Computed values

When FeZrF7 (space group C2/c) is calculated with r2SCAN+U+rVV10, the density is 4.12 g/cm3 and the E_compound − E_competing phases is 10 meV/atom. When InMoO3 (space group P21/c) is calculated with DFT-r2SCAN, the density is 6.28 g/cm3, the E_compound − E_competing phases is 49 meV/atom, the cohesion energy is 5.15 eV atom⁻¹ and the total DOS at the Fermi energy is 0.10 per eV per atom. We ran r2SCAN+rVV10 on Hg2Te (space group P3121) and found that its density is 9.65 g/cm3, its E_compound − E_competing phases is 70 meV/atom, its cohesion energy is 1.37 eV atom⁻¹ and its total DOS at the Fermi energy is 0.15 per eV per atom. We ran r2SCAN+rVV10 on GeSi2Se6 (space group P-31m) and found that its density is 5.02 g/cm3, its E_compound − E_competing phases is 119 meV/atom and its cohesion energy is 3.64 eV atom⁻¹. When CaFeIn3O4 (space group R-3m) is calculated with DFT-r2SCAN, the density is 5.37 g/cm3 and the E_compound − E_competing phases is 162 meV/atom. We ran DFT-r2SCAN on Li3BaHoO4 (space group Pc) and found that its density is 5.25 g/cm3 and its E_compound − E_competing phases is 79 meV/atom. Experimentally, MnAl6 (Cmcm) has a density of 3.307 g/cm³ (X-ray). We ran DFT-r2SCAN on MnAl6 (space group Cmcm) and found that its density is 3.39 g/cm3, its E_compound − E_competing phases is 16 meV/atom, its cohesion energy is 3.66 eV atom⁻¹ and its total DOS at the Fermi energy is 0.30 per eV per atom. When Mg3ScN3 (space group Ima2) is calculated with DFT-r2SCAN, the density is 2.99 g/cm3, the E_compound − E_competing phases is 105 meV/atom and the cohesion energy is 4.54 eV atom⁻¹. We ran r2SCAN+rVV10 on Bi2MnSnS6 (space group C2/m) and found that its density is 5.46 g/cm3, its E_compound − E_competing phases is 30 meV/atom and its cohesion energy is 3.62 eV atom⁻¹. When In2WN2 (space group P63/mmc) is calculated with DFT-r2SCAN, the density is 9.39 g/cm3, the cohesion energy is 4.73 eV atom⁻¹ and the total DOS at the Fermi energy is 0.23 per eV per atom. We ran DFT-PBEsol on Ta2OsIr (space group P4/mmm) and found that its density is 19.64 g/cm3, its E_compound − E_competing phases is 69 meV/atom and its total DOS at the Fermi energy is 0.90 per eV per atom. When CoRhSi (space group Cmcm) is calculated with DFT-r2SCAN, the density is 8.66 g/cm3, the E_compound − E_competing phases is 35 meV/atom, the cohesion energy is 5.49 eV atom⁻¹ and the total DOS at the Fermi energy is 0.55 per eV per atom. We ran DFT-r2SCAN on Ag2Zn3O4 (space group Cc) and found that its density is 6.70 g/cm3, its E_compound − E_competing phases is 22 meV/atom and its cohesion energy is 3.51 eV atom⁻¹. When GdBi3O6 (space group P-42m) is calculated with r2SCAN+rVV10, the density is 8.66 g/cm3, the E_compound − E_competing phases is 16 meV/atom and the cohesion energy is 4.86 eV atom⁻¹. We ran DFT-r2SCAN on MgGa2SnO6 (space group Pna21) and found that its density is 5.76 g/cm3 and its cohesion energy is 4.96 eV atom⁻¹. We ran r2SCAN+rVV10 on Ag2TiSnO6 (space group P2/m) and found that its density is 6.59 g/cm3, its E_compound − E_competing phases is 45 meV/atom and its cohesion energy is 4.81 eV atom⁻¹. When InB (space group P-3m1) is calculated with DFT-r2SCAN, the density is 5.81 g/cm3, the cohesion energy is 4.22 eV atom⁻¹ and the total DOS at the Fermi energy is 0.23 per eV per atom. As measured, ZrO2 (baddeleyite, P21/c) has a density of 5.7 g/cm³ (specific gravity). We ran DFT-PBEsol on orthorhombic-I zirconium dioxide and found that its density is 6.12 g/cm3 and its E_compound − E_competing phases is 14 meV/atom. When FeCo7 (space group P-6m2) is calculated with DFT-r2SCAN, the density is 8.99 g/cm3, the E_compound − E_competing phases is 103 meV/atom, the cohesion energy is 4.67 eV atom⁻¹ and the total DOS at the Fermi energy is 0.90 per eV per atom. We ran r2SCAN+rVV10 on SbTe3 (space group Cmcm) and found that its density is 6.75 g/cm3, its E_compound − E_competing phases is 145 meV/atom, its cohesion energy is 2.51 eV atom⁻¹ and its total DOS at the Fermi energy is 0.52 per eV per atom. When Cs3Na2Tl4Sn2 (space group Immm) is calculated with DFT-r2SCAN, the density is 6.08 g/cm3 and the cohesion energy is 2.00 eV atom⁻¹. We ran DFT-r2SCAN on CsCe(BN2)(CN2) (space group P-1) and found that its density is 3.96 g/cm3, its E_compound − E_competing phases is 169 meV/atom and its cohesion energy is 5.60 eV atom⁻¹. When NiPd2Cd (space group P4/mmm) is calculated with DFT-PBEsol, the density is 10.97 g/cm3, the E_compound − E_competing phases is 132 meV/atom and the total DOS at the Fermi energy is 0.91 per eV per atom. When Ba2Zn11Mn2As2Te6Se6 (space group P2221) is calculated with r2SCAN+rVV10, the density is 5.63 g/cm3, the E_compound − E_competing phases is 29 meV/atom and the cohesion energy is 3.14 eV atom⁻¹. We ran DFT-r2SCAN on Ba3Sn3Bi4 (space group P21/m) and found that its density is 7.03 g/cm3, its E_compound − E_competing phases is 52 meV/atom, its cohesion energy is 3.14 eV atom⁻¹ and its total DOS at the Fermi energy is 0.34 per eV per atom. When Al2VO4 (space group P21/m) is calculated with r2SCAN+U, the density is 4.18 g/cm3 and the E_compound − E_competing phases is 49 meV/atom. When Be2InSi2N5 (space group P21) is calculated with DFT-r2SCAN, the density is 4.44 g/cm3, the E_compound − E_competing phases is 82 meV/atom and the cohesion energy is 5.38 eV atom⁻¹. When Ta5Re2Os8Al5 (space group P4/mmm) is calculated with DFT-r2SCAN, the density is 16.39 g/cm3, the E_compound − E_competing phases is 60 meV/atom, the cohesion energy is 7.44 eV atom⁻¹ and the total DOS at the Fermi energy is 0.34 per eV per atom. When SmAlSF4 (space group P21/c) is calculated with r2SCAN+rVV10, the density is 4.55 g/cm3 and the E_compound − E_competing phases is 73 meV/atom. When YFeSi (space group P4/nmm) is calculated with BEEF-vdW, the density is 5.43 g/cm3 and the total DOS at the Fermi energy is 0.91 per eV per atom. We ran DFT-r2SCAN on La2Cr2B3 (space group P-42m) and found that its density is 5.28 g/cm3, its E_compound − E_competing phases is 163 meV/atom, its cohesion energy is 4.96 eV atom⁻¹ and its total DOS at the Fermi energy is 0.32 per eV per atom. When Ba3GaWN5 (space group P21) (no spin) is calculated with DFT-r2SCAN, the density is 6.56 g/cm3 and the cohesion energy is 5.05 eV atom⁻¹.